First-principles data

Crystal  Symmetry  System  Method  Maximum spin magnetic moment on a single atom [Bohr magnetons]
Sr3Ca3As4P2  P-62m, no. 189  Si_P center, 1 in 6  HSE06  0.125